We ran HSE06 on the (100) surface of orthorhombic CaVO3 (Pnma) (10.6 Å film) (remark: doubtful) and found that its theoretical E_gap is 0.90 eV.
We ran HSE06 on Ba2MgAs2 (Cmc2_1, orthorhombic) and found that its theoretical widest DOS gap near the Fermi level E_F is 1.506 eV and its theoretical occupied-unoccupied gap is 1.506 eV.
When a Ca-for-La substitution in SrLaCu2Sb2 (P-3m1, trigonal) (sublattice concentration 1/4) is calculated with r2SCAN, the mean density of states in a window of roughly ±0.4 eV centred on E_F is 0.350 states/eV per atom.
We ran r2SCAN on a Pd-for-Ag substitution in AuAg2 (I4/mmm, tetragonal) (sublattice concentration 1/18) (remark: doubtful) and found that its ΔE_sub is -0.37 eV.
We ran r2SCAN on Ga5AlP5Sb (Pmm2, orthorhombic) and found that its cell length a is 3.938 Å, its b-axis length is 3.939 Å and its unit-cell parameter c is 16.72 Å.
We ran HSE12 on the neutral Se vacancy (site 1 of 4) in Nb4GeSe8 (P-1, triclinic) (26-atom host supercell) and found that its mean density of states in a window of roughly ±0.4 eV centred on E_F is 0.242 states/eV per atom.
When the (110) surface of TiVZn4 (P4/mmm, tetragonal) (film thickness 9.6 Å) is calculated with PBEsol (remark: doubtful), the magnetic moment per atom is 0.16 μ_B/atom.
When a Sc-for-Hf substitution in HfSnO4 (I-4m2, tetragonal) (sublattice concentration 1/5) is calculated with SevenNet-0 (machine-learned potential), the ΔE_sub is 2.19 eV.
When KRbGeI4 (Cmcm, orthorhombic) is calculated with r2SCAN, the hole effective mass m_h* harmonically averaged over directions is 0.128 m₀.
When a S-for-B substitution in tetragonal dichromium boride (sublattice concentration 1/8) is calculated with PBEsol+DMFT, the largest paramagnetic-state d-shell local moment at long times is 0.251 Bohr magnetons and the maximum equal-time d-shell moment is 1.958 Bohr magnetons.
When the (10-10) surface of HfZr2 (P6/mmm, hexagonal) (film thickness 8.6 Å) is calculated with PBEsol, the E_vac − E_F is 3.44 eV.
We ran HSE06 on the neutral Ni vacancy (site 2 of 3) in Mg2LaNi9 (R-3m, rhombohedral) (36-atom host supercell) (remark: doubtful: the cells may be in different spin or electronic states, so their differences needn't come from the stated change) and found that its mean density of states in a window of roughly ±0.4 eV centred on E_F is 0.298 states/eV per atom, its spin polarization ratio near the Fermi energy is -8.34 %, its total spin moment per cell is 14.62 Bohr magnetons and its maximum local spin moment is 0.894 Bohr magnetons.
We ran PBEsol on Ta2CrFe3 (R-3m, rhombohedral) and found that its cell length a is 4.811 Å, its unit-cell parameter c is 11.38 Å, its volumetric mass density is 12.70 g cm⁻³, its mean nearest-neighbour (NN) spacing is 2.479 Å and its mean separation ⟨d⟩ between iron and its 12 closest neighbors is 2.583 Å.
We ran r2SCAN on Sn7GeSi6C2 (Pm, monoclinic) and found that its volumetric mass density is 4.811 g cm⁻³, its mean nearest-neighbour (NN) spacing is 2.337 Å, its cell length a is 7.023 Å, its b-axis length is 4.043 Å, its unit-cell parameter c is 13.52 Å and its lattice angle β of the conventional cell is 99.91 deg.
We ran r2SCAN on AuIn2 (Fm-3m) and found that its cell length a is 6.566 Å. As measured, it has a = 6.51 Å (CaF2 type).
We ran HSE06 on neutral O in an interstitial position in WV3SeTe7 (Cm, monoclinic) (36-atom host supercell) and found that its mean density of states in a window of roughly ±0.4 eV centred on E_F is 0.267 states/eV per atom, its spin polarization ratio near the Fermi energy is 0.79 %, its total spin moment per cell is 12.82 Bohr magnetons and its maximum local spin moment is 1.673 Bohr magnetons.
We ran PBEsol on Hf4Pd2Ag5Au (I4mm, tetragonal) and found that its volume per atom is 17.5 Å^3/atom.
We ran LDA on CuCdZn2O4 (P3m1) and found that its mean density of states in a window of roughly ±0.4 eV centred on E_F is 0.497 states/eV per atom and its maximum local spin moment is 0.000 Bohr magnetons.
We ran r2SCAN on the (010) surface of Zr2Ta2MoC5 (Imm2, orthorhombic) (film thickness 9.0 Å) and found that its surface energy γ is 1.50 J m⁻².
We ran r2SCAN on a Mo-for-Ta substitution in Bi3TaO7 (C222_1, orthorhombic) (sublattice concentration 1/4) (remark: doubtful: differences from other cells or methods may come from unequal k-meshes, smearings or other settings) and found that its maximum local spin moment is 0.527 Bohr magnetons.
We ran HSE06 on a neutral Bi-on-Li antisite defect (site 1 of 2) in NaLi2BiBr6 (R3, rhombohedral) (40-atom supercell, referenced to the pure elements) (remark: doubtful: it includes the strain energy of another functional's geometry) and found that its formation enthalpy is 4.08 eV.
When a Re-for-Sc substitution in rock-salt scandium monosulfide (Fm-3m, cubic) (sublattice concentration 1/16) is calculated with PET-OMat-S (machine-learned potential) (remark: doubtful), the ΔE_sub is 4.78 eV.
We ran HISS on the (10-10) surface of GaF3 (R-3c) (5.8 Å film) and found that its theoretical minimum direct band gap is 7.851 eV. Experiment gives bulk GaF3 (R-3c) a band gap of 9.8 eV.
When a neutral P vacancy (site 3 of 4) in Al2PAs (P1) (32-atom cell) is calculated with r2SCAN (remark: doubtful: the moment doesn't fit the electron count, so bands are partly filled on this k-mesh), the total spin moment per cell is 0.779 Bohr magnetons and the maximum local spin moment is 0.060 Bohr magnetons.
We ran rev-vdW-DF2 on Ti3FeRu5Si3 (Imm2, orthorhombic) and found that its energy of mixing ΔE_mix (reference states: TiFe2Si and TiRu2Si, both in space group Fm-3m) is 17.64 meV per atom.
We ran PBEsol on a Te-for-S substitution in Cu2B2SSe3 (C2, monoclinic) (sublattice concentration 1/4) and found that its ΔE_sub is 1.52 eV.
We ran TASK on a Hf-for-Zr substitution in a sheet of ZrSnSe4 (sublattice concentration 1/4) and found that its theoretical widest DOS gap near the Fermi level E_F is 1.137 eV and its theoretical occupied-unoccupied gap is 1.137 eV.
We ran r2SCAN on CdZn3STe3 (Pmm2, orthorhombic) and found that its cell length a is 4.297 Å, its b-axis length is 8.501 Å, its unit-cell parameter c is 6.059 Å, its volumetric mass density is 5.428 g cm⁻³, its mean nearest-neighbour (NN) spacing is 2.519 Å and its mean separation ⟨d⟩ between zinc and its 4 closest neighbors is 2.598 Å.
We ran HSE06+BSE on niobium pentoxide (Pmmn, orthorhombic) and found that its lowest direct exciton binding energy is 0.950 eV and its refractive index at 589 nm including excitonic effects is 2.260. As measured, Nb2O5 (B, C2/c) has a refractive index of 2.64 (at 632.8 nm).
We ran TM on the (001) surface of Ta2Nb2Mn (I4/mmm) (8.1 Å film) and found that its mean density of states in a window of roughly ±0.2 eV centred on E_F is 1.358 states/eV per atom.
We ran PET-OMAD-S (machine-learned potential) on BaCa4Te5 (C2/m, monoclinic) and found that its K_0 is 35 GPa.
We ran MACE-MPA-0 (machine-learned potential) on the (10-10) surface of Hf2AlC MAX phase (P63/mmc) (11.2 Å film) and found that its surface energy γ is 2.33 J m⁻².